DFT results

## low-cristobalite SiO2(101) carrying 4.9 single (Q³) SiOH groups per 100 Å², reaction O-SiH3* + glycol → O-SiH2(OCH2CH2OH)* + H2 (co-reactant's ligand exchange; following O-H* + SiH3(NiPr2) → O-SiH3* + HNiPr2; the grafted Si is bonded to one O of the surface), lateral cell size 1.63 nm²
transition-state theory on RPBE//r2SCAN+rVV10 results
remark: r2SCAN+rVV10 missed its lab check on barriers; a higher saddle may lie on the way
log10 of the rate of crossing the barrier in s⁻¹ (from the gas at 1 Torr, per free site, 100 °C): -17.3
log10 of the rate of crossing the barrier in s⁻¹ (from the gas at 1 Torr, per free site, 200 °C): -14.0
log10 of the rate of crossing the barrier in s⁻¹ (from the gas at 1 Torr, per free site, 300 °C): -11.8
log10 of the rate of crossing the barrier in s⁻¹ (from the gas at 1 Torr, per free site, 400 °C): -10.3
log10 of the rate constant of crossing the barrier in s⁻¹ (from the adsorbed state, 100 °C): -5.8
log10 of the rate constant of crossing the barrier in s⁻¹ (from the adsorbed state, 200 °C): -2.1

## H/Ge(111) at a coverage of one H on every top-layer Ge atom, etch step (*Ge)SiHCl2 + HF(g) → *GeH + SiHCl2F(g) (HF breaking the last Si-Ge back bond), 1.25 nm² slab model
transition-state theory on r2SCAN+rVV10 results
remark: this method missed its lab check on barriers
log10 of the rate of crossing the barrier in s⁻¹ (from the gas at 1 Torr, per free site, 25 °C): -16.9
log10 of the rate of crossing the barrier in s⁻¹ (from the gas at 1 Torr, per free site, 250 °C): -8.5
log10 of the rate of crossing the barrier in s⁻¹ (from the gas at 1 Torr, per free site, 600 °C): -3.9
log10 of the rate constant of crossing the barrier in s⁻¹ (from the adsorbed state, 25 °C): -11.3
log10 of the rate constant of crossing the barrier in s⁻¹ (from the adsorbed state, 250 °C): -1.5